Simulation summary

crystal; symmetry; system; functional; remark; Fermi contact hyperfine parameter a of ¹¹⁵In [MHz]; anisotropic ¹¹⁵In hyperfine interaction constant b (A∥ = a + 2b) [MHz]
bixbyite In2O3; Ia-3; Ir on In's site, charge +3, spin 3/2, on the In site with 6 O at a mean 2.18 Å, about S6 symmetry, nucleus: In with 6 O at 2.09 to 2.38 Å, 3.4 Å from the atom with the most spin, mean of 6 alike; r2SCAN on HSE06 geometries; the isotropic part lacks core polarization; 6.99; 2.74